Calculated properties

When a sheet of AsP (C2/m) (2 layers) is calculated with mBEEF, the ionisation energy is 5.67 eV.
When a neutral Hfᵢ center in Mg₃HfZr₁₂ (P4/mmm, No. 123) (32-site supercell, all Δμ = 0 relative to the elemental phases) is calculated with r2SCAN+rVV10 (remark: doubtful: it includes the strain energy of another functional's geometry), the formation enthalpy is 3.97 eV.
When the (1 0 1) surface plane of D1a MoNi₄ (11.9 Å thick film) is calculated with r2SCAN+SOC, the N(E) within ~0.2 eV of EF is 0.965 states/eV per atom.
We ran DFT (r2SCAN) on a Bi_Ti center (7-fold site) in Ti₅Se₄ (I4/m, No. 87) (with 20% bismuth) and found that its N(E) within ~0.4 eV of EF is 0.702 states/eV per atom.
We ran DFT (LDA) on TiCo₂Al₅ (I4/mmm, No. 139) and found that its N(E) within ~0.4 eV of EF is 0.504 states/eV per atom.
When a Cd_Mg center in Sr₂MgAg (Fm-3m, No. 225) (substitution level 1/8) is calculated with hybrid DFT (HSE06), the N(E) within ~0.4 eV of EF is 0.718 states/eV per atom.
When the (10-11) surface plane of Ag₇In₆ (R-3m, No. 166) (14.4 Å thick film) is calculated with DFT (r2SCAN), the surface formation energy is 0.56 J m-2.
When a Sb_Ge center (next to 1 Ge, 4 Hf and 4 Ta) in Hf₂Ta₃Ge₄ (P2₁/c, No. 14) (substitution level 1/16) is calculated with DFT (r2SCAN), the N(E) within ~0.4 eV of EF is 0.373 states/eV per atom.
When a neutral Liᵢ center in TeSe₂ (C2, No. 5) (24-atom simulation cell) is calculated with r2SCAN+D3(BJ), the calculated ε(lowest unoccupied) − ε(highest occupied) is 0.000 eV.
When a Mg_Bi center in AuBiOS (Cmme, No. 67) (substitution level 1/8) is calculated with MACE-MPA-0 (machine-learned potential), the substitution energy E_sub is -2.26 eV.
We ran DFT-PBEsol on TaV₃O₁₀ (P1, No. 1) and found that its formation energy is -2.38 eV per atom.
We ran DFT-PBEsol on the (1 1 0) surface plane of HfNbMn₂ (Fm-3m, No. 225) (4.3 Å thick film) and found that its magnetic moment is 0.73 μ_B/atom.